Simulation summary

crystal, case, theory, remark, spin moment of the ferromagnetic slab after coating minus that before [μB per molecule]
bare (0001)-oriented cobalt surface, "ordered monolayer of the carboxylic acid C11H5F17O2 (R-COOH → RCOO* + ½ H2, R = 1H,1H,2H,2H-perfluorodecyl), Γ = 3.17 molecules nm⁻², 1/cell", r2SCAN+rVV10 on rev-vdW-DF2 geometries, not checked against measurements; uncertain by about 0.2 μB, 0.5
bare (111)-oriented nickel surface, "ordered monolayer of the thiol C18H38S (R-SH → RS* + ½ H2, R = octadecyl), Γ = 5.5 molecules nm⁻², 2/cell", rev-vdW-DF2, not checked against measurements; uncertain by about 0.2 μB, -0.3